Calculated properties

| Compound | Case | Theory | Remark | min E_seg vs. interstitial solute in bulk Si (E_seg < 0: segregation favored) [eV] |
|---|---|---|---|---|
| interstitial Cu at the Σ13 (510)[001] symmetric tilt grain boundary in diamond-cubic Si | charge state q = 0, one solute per 1.51 nm² of boundary | HSE | not checked against measurements | -0.46 |